First-principles data

formula & symmetry & case & functional & remark & result \\
\hline
V$_5$Ti$_3$C$_4$ & P3m1, trigonal & cell parameters taken from Ti$_3$Ta$_5$C$_4$ & PBE & - & net magnetization 0.20 μ_B/atom \\
silver orthoborate & R32, rhombohedral & uniaxial [0001] strain of +1.2% & LDA & doubtful: the average over energy may be far from the value at the Fermi level itself, and can even change the other way & DOS within ~0.2 eV of E$_F$ 0.235 states/eV per atom \\
GeSi$_2$O$_6$ & C2, monoclinic & +4.5% shear, axes [010] and [100] & rigid-ion Morse (force field) & without LO-TO splitting & ω$_{max}$(Γ) 1050 1/cm \\
hexagonal HoCo4C & P6/mmm & - & PBE & - & lattice constant a 4.984 Å; cell parameter along the c axis 6.671 Å \\